[DD-RSH-CAM] 2H-MoS2 in P63/mmc, Gd on Mo's site: dNN(Gd–S) at q = -3 = 2.60 Å, displacement of Gd from the lattice site in charge state -3 = 0.01 Å